Calculated properties

With r2SCAN meta-GGA, we obtain for the P atom at the [1-100]-axis symmetric tilt grain boundary on the (11-23) plane of hcp Ru (solute coverage of one atom per 0.83 nm²) (remark: not checked against measurements; the host has moments that may be an artifact) a FS segregation energy with the solute in its most stable site on either fracture surface, substitutional site in bulk Ru as zero (negative = bound) of -3.33 eV.